r2SCAN+rVV10 shifted to the HSE06 gap predicts that Rb₃Ac₂UTe₆ (C2/m, No. 12) has a refractive index approximately perpendicular to (001) at a wavelength of 589 nm of 2.30, a nb(589 nm) of 2.34 and a principal refractive index at 589 nm (4° from a) of 2.35. r2SCAN meta-GGA predicts that EuPdGe₃ (I4mm, No. 107) has an electronic density of states at the Fermi level N(EF) of 0.41 per eV per atom. r2SCAN meta-GGA gives ScMg₈Au₆ (R3̄, No. 148) a (ρλ)_max (worst transport axis) of 23.1 ×10⁻¹⁶ Ω m². r2SCAN meta-GGA predicts that MgIr₆Ga₅ (Cmmm, No. 65) has a DOS at the Fermi level (SOC included) of 0.12 per eV per atom. r2SCAN meta-GGA gives Hf₂PdPt₃ (P4mm, No. 99) a real permittivity ε′ at 633 nm of 4.1 and an ε2 at 633 nm of 11. r2SCAN meta-GGA gives Y₂(SO₄)₃ (C2/c, No. 15) an Y 4d orbital occupancy per atom of 1.1, a centre of gravity of the occupied Y 4d states with respect to the top of the valence band of -4.48 eV, a S 3p orbital occupancy per atom of 1.2, a centre of gravity of the occupied S 3p states with respect to the top of the valence band of -6.41 eV, an O 2p orbital occupancy per atom of 4.9 and a centre of gravity of the occupied O 2p states with respect to the top of the valence band of -3.05 eV. r2SCAN+U gives CaLaMn₂O₆ (P2₁/m, No. 11) an average QTAIM atomic volume of Ca of 11.7 Å3, an average QTAIM atomic volume of La of 16.7 Å3, an average QTAIM atomic volume of Mn of 6.9 Å3 and an average QTAIM atomic volume of O of 11.7 Å3. r2SCAN+rVV10 gives CsK₂ScCl₆ (R3, No. 146) a valence-band separation Ev1 − Ev2 of 0.01 eV. r2SCAN+rVV10 gives K₂LaCl₅ (Pnma, No. 62) a mean Bader charge on potassium atoms of 0.86 e, a mean Bader charge on lanthanum atoms of 2.12 e and a mean Bader charge on chlorine atoms of -0.77 e. r2SCAN meta-GGA predicts that Hf2ZrCo4As4 (Pm) has a mean Bader charge on hafnium atoms of 1.62 e, a mean Bader charge on zirconium atoms of 1.62 e, a mean Bader charge on cobalt atoms of -0.21 e and a mean Bader charge on arsenic atoms of -1.00 e. HSE06 hybrid DFT predicts that BaY₂PdSe₄ (Cmcm, No. 63) has a theoretical energy band gap of 1.1 eV. r2SCAN with spin–orbit coupling gives Ni3AuN (Pm-3m) a spin magnetisation of 0.19 T.